Computed values

Crystal, Space group, Theory, Energy separation between the two highest valence bands [eV]
C26H30O19, C2, r2SCAN+rVV10, 0.00
Rb3ScNb2O8, P-3m1, r2SCAN, 0.00
C7H16N8O4S2, C2, r2SCAN+rVV10, 0.00
Cd2Ge3O8, C2/m, r2SCAN, 0.25
monoclinic sodium cadmium platinum oxide (Na₂CdPtO₄), "P2/m, monoclinic", r2SCAN, 0.87
CuAlBr2Cl2, C2, r2SCAN+rVV10, 0.00
Hf2Pt2GaBi, I-42d, r2SCAN, 0.00
triclinic C₆H₄BF₃O₂ (trifluorophenylboronic acid), "P1̄, triclinic", r2SCAN+rVV10, 0.00
trigonal CaVAsO₆, "P3̄1c, trigonal", r2SCAN, 0.00
tetragonal CaSnSi₄O₁₀, "P4/ncc, tetragonal", r2SCAN, 0.00
orthorhombic Cs₂BiWO₄(PO₄), "Ibca, orthorhombic", r2SCAN, 0.00
orthorhombic ZnSeO₄ (zinc selenate), "Pmn2₁, orthorhombic", r2SCAN, 0.00